Formula & Space group & System & Method & Remark & Result \\
\hline
niobium nitride NbN & #187 & fluorine trapped by the niobium vacancy, F coordination: 2 Nb + 4 N & r2SCAN & - & net Bader charge of fluorine -0.71 e; V$_{Bader}$(F) 8.8 Å³ \\
quartz-type GeO$_2$ & - & (F$_{\mathrm{O}}$ + F$_{\mathrm{O}}$) complex, charge 0, atom: F with 1 Ge at 1.78 Å, part of the defect & r2SCAN & - & ground-state partial charge on fluorine from Bader analysis -0.77 e \\
wurtzite GaN & P63mc & Sc on Ga's site next to interstitial F, charge -1, atom: F with 1 Sc at 1.97 Å, 2 Ga at 2.01 Å and 6 N at 2.32 to 2.47 Å, part of the defect & r2SCAN & - & ground-state partial charge on fluorine from Bader analysis -0.83 e \\
bare anatase TiO2(101) & - & F atom (bonded to Cl, and to Ti of the surface; one of 2 alike) of intact adsorbed ClF3, coverage 0.86 per nm² & r²SCAN on r²SCAN+rVV10 geometries & at best metastable, as a reacted form is lower; less sure, as electrons probably drifted into a level that the hole pulls down & Bader charge of F with the core hole (hole charge included) 0.04 e; Bader electron gain ΔN of the adsorbate in response to core ionization (overestimates the transferred charge) 0.27 \\
bixbyite Y$_2$O$_3$(111) fluorinated to 3.1 bridge-bonded F atoms nm⁻² & - & F atom (in C5HF6O2; bonded to C; 1.6 Å above the adsorbate-free surface's top heavy atom; one of 2 alike) of reacted hexafluoroacetylacetone (enol) (split into C5HF6O2 (on Y) and H (on O)), adsorbate coverage of 0.52 per nm² & r²SCAN on r²SCAN+rVV10 geometries & other products may be lower & initial-state Bader charge of F (no core hole) -0.67 e; Bader charge of F with the core hole (hole charge included) 0.06 e; Bader electron gain ΔN of the adsorbate in response to core ionization (overestimates the transferred charge) 0.09; spread of initial-state F 1s binding-energy shifts over like sites (maximum minus minimum) 0.06 eV \\
one fluorine atom introduced into the amorphous Ta$_{50}$N$_{32}$O$_{18}$ structure & - & in one cell, at the most stable site, with nearby atoms Ta 2.13, Ta 2.14, N 2.46 Å away & r2SCAN & a learned potential made the glass & Bader effective charge of F -0.77 e; rough estimate of the partial volume of fluorine 1.7 Å³; largest single-atom displacement in the host matrix (species: N) 0.46 Å \\
amorphous HfO2 with 6.7 F per nm² & - & surface F atom (bonded to Hf; 1.8 Å below the adsorbate-free surface's top heavy atom) beside intact adsorbed EtSH, coverage 0.84 per nm² & r²SCAN on r²SCAN+rVV10 geometries & one small patch, and a learned potential made the glass; the surface is metastable, as it has a lower form & initial-state Bader charge of F (no core hole) -0.75 e; Bader charge of F with the core hole (hole charge included) 0.01 e \\
Nb4N3 & I4/mmm & interstitial F, another low site, F next to 6 Nb and 5 N, 1.90 Å from the nearest ideal Nb site & r2SCAN & - & net Bader charge of fluorine -0.87 e; V$_{Bader}$(F) 9.1 Å³ \\
alpha-CaF$_2$ & - & (O$_{\mathrm{F}}$ + Y$_{\mathrm{Ca}}$) complex, defect charge of 0 & r2SCAN & - & q$_{Bader}$(F) averaged over 3 atoms 2.3 Å from the defect center -0.84 e; q$_{Bader}$(Ca) averaged over 3 atoms 2.9 Å from the defect center 1.67 e; q$_{Bader}$(F) averaged over 3 atoms 2.9 Å from the defect center -0.84 e; Bader charge on a single F atom at 3.5 Å from the defect centre -0.85 e; q$_{Bader}$(F) averaged over 3 atoms 3.6 Å from the defect center -0.84 e; Bader charge on a single F atom at 4.0 Å from the defect centre -0.85 e \\